DFT results

DFT (r2SCAN) predicts that the magnesium scandium titanium sulfide Mg6Sc7Ti5S24 (No. 164) has a bulk modulus B of 78 GPa.